MS-B86bl predicts that W3Nb [Cmcm] (remark: doubtful) has a DOS within ~0.2 eV of EF of 0.345 states/eV per atom.

HSE06+D3(BJ) predicts that monoclinic C5H10N2O5 [C2/c, monoclinic] (at 1.5 GPa) has an electron effective mass of 5.06 m₀.

DFT-LDA predicts that tetragonal SrMg2Ir4Si4 [I-42m, tetragonal] (at 7.5 GPa) has a DOS within ~0.4 eV of EF of 0.373 states/eV per atom.

r2SCAN meta-GGA predicts that orthorhombic RuPd4IrSi3 [Amm2, orthorhombic] has a bulk modulus B of 202 GPa.